According to DD-RSH-CAM, lead orthogermanate (Pb₂GeO₄) [I4/mmm, No. 139] has a computed band gap of 2.9 eV. At the WC level, MgAg₂Sn [P4/mmm, No. 123] shows a computed band gap of 0.0 eV. At the PBEsol0 level, Sr₂ScAuO₆ [Fm3̄m, No. 225] (at 3 GPa) shows a computed band gap of 4.0 eV. According to DFT (LDA), NbMo7 [P4/mmm] (at 10 GPa) has a computed band gap of 0.0 eV.